Computed values

ωB97M-V/C-PCM//B3LYP-D4 gives Si–Si bond oxidation by H2O2 in the presence of HCl in water (SiH2(SiH3)-SiH3 cluster model of Si) (3 more explicit waters, c(etchant) = 1 mol/L, etchant preassembled, oxidation in one step) (remark: this method missed its lab check) a Gibbs energy of the transition state relative to the separated reactants (2 Si-O bonds form, Si-Si breaks, O-O breaks and 2 H transfers, 25 °C) of 139.4 kJ mol⁻¹.

ωB97M-V/SMD//B3LYP-D4 gives neutral aqueous hydrolysis of WO2(OH)–OWO2OH (a cluster mimicking WO3) at the W–O bond (extra explicit H2O: 2, medium: pure water, reaction: hydrolysis) (remark: this method missed its lab check; in ωB97M-V/SMD it lies below a neighboring minimum, so is no barrier from that side; includes the metal's uptake of water; the metal may hold too few waters; forms with a further bridge, which can be much lower, were left out) a ΔG(separated reactants → TS) at 25 °C for W–O rupture of -7.4 kJ mol⁻¹.

LC-ωPBE-D3(BJ)/SMD//B3LYP-D4 gives the aqueous oxidation of the Ge-Ge bond of Ge(SiH3)2(OH)-GeH3 (a cluster model of SiGe) by H2O2 (3 further explicit waters, etchant at 1 mol/L, one-step oxidation) (remark: this method missed its lab check) an activation Gibbs energy ΔG‡ with respect to separated reactants, 2 Ge–O bonds forming as Ge–Ge and O–O bonds break, 25 °C of 169.3 kJ mol⁻¹.

ωB97M-V/SMD//B3LYP-D4 gives oxidative attack by aqueous Cl2 on the Ge–H bond of the Ge model cluster GeH(GeH3)2-H (etchant conc. 1 M, single-step oxidation, 3 added explicit H₂O) (remark: this method missed its lab check; no saddle was found, so a constrained structure stands in for it) a Gibbs energy of the transition state relative to the separated reactants (Ge-Cl forms, H-O forms, Ge-H breaks, Cl-Cl breaks and H transfer, 25 °C) of 23.7 kJ/mol.

ωB97M-V/C-PCM//B3LYP-D4 predicts that the cleavage of the Ge–Si bond by aqueous F⁻ in the GeH2(SiH3)-SiH3 cluster model of SiGe (no additional explicit waters, 1 M etchant, direct pathway without adduct formation) (remark: this method missed its lab check; no saddle was found, so a constrained structure stands in for it; with so few waters the separated reactants lie too high, so the etchant seems too reactive) has a Gibbs free energy of the transition state (Ge–F formation, Ge–Si cleavage) relative to the separated reactants at 25 °C of 97.2 kJ mol⁻¹.